Simulation summary

- MgYAu2Hg2 (space group P-3m1): r²SCAN+D3(BJ)-ATM+SOC density of states within about 0.2 eV of the Fermi level 0.412 states/eV per atom
- LaZrC (space group Pmmn): HSE12s density of states within about 0.2 eV of the Fermi level 0.790 states/eV per atom
- LiZrSe2 (space group P-3m1), +1.5% strain along [0001], no Poisson relaxation: r²SCAN+SOC density of states within about 0.2 eV of the Fermi level 0.410 states/eV per atom, mean Fermi velocity 5.098 10⁵ m/s, energy relative to the unstrained cell 1.318 meV/atom, uniaxial stress, positive in tension 1.358 GPa
- MgAl2B6 (space group P6/mmm): DFT-LDA density of states within about 0.2 eV of the Fermi level 0.093 states/eV per atom
- WAl3 (space group Pmm2): BEEF-vdW density of states within about 0.2 eV of the Fermi level 0.348 states/eV per atom, mean Fermi velocity 5.162 10⁵ m/s
- GaAl3N3As (space group P3m1), in the GaAl3N3Sb lattice: HISS+SOC density of states within about 0.2 eV of the Fermi level 0.078 states/eV per atom
- WAl2 (space group Cmcm): DFT-LDA density of states within about 0.2 eV of the Fermi level 0.269 states/eV per atom
- ordered Ta1.5Nb0.5W (space group P4/mmm): HISS density of states within about 0.2 eV of the Fermi level 0.746 states/eV per atom
- Ti3CN2 (space group P-3m1): HISS+SOC density of states within about 0.2 eV of the Fermi level 0.301 states/eV per atom
- CuTiP2 (space group P4/nmm): DFT-LDA (remark: doubtful: the average over energy may be far from the value at the Fermi level itself, and can even change the other way) density of states within about 0.2 eV of the Fermi level 0.350 states/eV per atom
- Sc2NiSb (space group Amm2), in the Sc2NiAs lattice: r²SCAN+rVV10 density of states within about 0.2 eV of the Fermi level 0.496 states/eV per atom, mean Fermi velocity 3.370 10⁵ m/s
- ZrCu2Al (space group P6_3/mmc): HSE06 hybrid DFT density of states within about 0.2 eV of the Fermi level 0.264 states/eV per atom